DFT results

| Compound | Symmetry | Case | Functional | m$_{h}$* (harmonic average over directions) [mₑ] | Strain energy per atom [meV atom⁻¹] | Average of the two in-plane principal stresses (tension taken as positive) [GPa] |
|---|---|---|---|---|---|---|
| InPt$_{2}$Ti$_{2}$Sb | I$\bar{4}$2d | +1.2% biaxial strain in the (001) plane | PBEsol | 0.802 | 3.255 | 2.313 |